DFT results

compound & symmetry & method & excess enthalpy over a mechanical mixture of P42/nmc ZrO$_{2}$ and P42/nmc HfO$_{2}$ [meV per atom] \\
\hline
hafnium zirconium oxide HfZrO$_{4}$ & I4$_{1}$/a, no. 88 & BLYP & 0.466 \\